Simulation summary

- 2×2 In adatom structure of clean InN(0001), neutral Sb atom on N's site, 1.30 nm² cell: r²SCAN+rVV10 (remark: includes a rearrangement of the surface) mean length of the Sb atom's bonds to the host (in the fourth atomic layer) 2.75 Å